Q: What does binary-encounter-Bethe (BEB) theory on G0W0 levels//ωB97X-D3(BJ) give for gaseous CuCl(N2) (name: chloro(dinitrogen)copper) (remark: not checked against measurements)?
A: The total cross section for ionization by electron impact at 10 eV is 0.00948 Å², the total cross section for ionization by electron impact at 12 eV is 0.478 Å², the total cross section for ionization by electron impact at 15 eV is 1.47 Å², the total cross section for ionization by electron impact at 20 eV is 2.97 Å², the total cross section for ionization by electron impact at 30 eV is 5.61 Å² and the total cross section for ionization by electron impact at 50 eV is 8.26 Å².

Task: estimate the HSE06//r²SCAN+rVV10 result for the removal of one surface atom as GeCl2(g) on Cl-terminated Ge(111) (one Cl per top Ge atom) with 9.6 Cl per nm² additionally adsorbed (surface unit cell of 1.25 nm²) (remark: not checked against measurements; a rebuilt layer, which a real surface needn't reach; an upper bound).
Answer: energy required for removal at the least strongly held site found, any ligands being taken from the surface 1.44 eV

Task: estimate the RPBE//r²SCAN+rVV10 result for a neutral Te atom on Si's site in H-covered Si(001)-2×1, strained by +1.5% in its plane (surface cell area 2.44 nm²) (remark: r2SCAN+rVV10 missed its lab check; includes a rearrangement of the surface).
Answer: ΔE(9→3) under a dimer row, negative when favorable -0.22 eV

Task: estimate the binary-encounter-Bethe (BEB) theory on G0W0 levels//ωB97X-D3(BJ) result for gaseous GaMe(PH3) (name: methyl(phosphine)gallium) (remark: this method missed its lab check).
Answer: maximum total electron ionization cross section σ_max 12.6 Å²

Task: estimate the RPBE result for an isolated Fe adatom at the A-type step (square microfacet) of Ir(111).
Answer: step attachment energy at the ascending step edge, relative to the terrace (negative if bound to the step) -1.033 eV

Q: What does DD-PBE0 on HSE06 geometries give for a pair made of substitutional Ga on the Si site and substitutional Ga on the Si site in 4H-SiC (4H polytype, charge -1, spin 1/2, on the hexagonal site of Si and the hexagonal site of Si, about Cs symmetry, nucleus: C with 4 Si at 1.87 to 1.89 Å, 2.99 Å from the atom with the most spin, mean of 2 alike)?
A: The isotropic ¹³C hyperfine coupling constant is 2.30 MHz, the ¹³C anisotropic hyperfine parameter b (A∥ = a + 2b) is 3.10 MHz and the atomic spin population (Voronoi partitioning) is 0.026 electrons.

Q: What does RPBE on r²SCAN+rVV10 geometries give for Pb adatom on free-standing single-layer hexagonal BN with a four-atom vacancy (one N plus its three nearest neighbours) whose 6 rim atoms are singly H-terminated (remark: the same calculation in r2SCAN+rVV10 missed its lab check)?
A: The binding energy at the most stable site, relative to the free atom (positive = bound) is 0.18 eV, the penetration transition-state energy vs. free atom is 2.01 eV, the most favourable site energy, adatom on the perfect sheet taken as zero is -0.16 eV and the transition-state energy for passing through the sheet, relative to an adatom on the pristine sheet is 2.02 eV.

Task: estimate the DD-r²SCAN result for a pair made of substitutional La on the Al site and an Al vacancy in aluminum arsenide (AlAs) (in the lowest-energy configuration along its migration path) (remark: not checked against measurements).
Answer: ΔV_rel (q = -3, EF = EV) 12.3 Å3 and relaxation volume in charge state -3 with the Fermi level at the conduction band minimum 21.0 Å3